Calculated properties

- PdSSe (P2_1/c), -1% uniaxial strain along [001]: rVV10 (remark: without LO-TO splitting) highest zone-center phonon frequency 400 cm⁻¹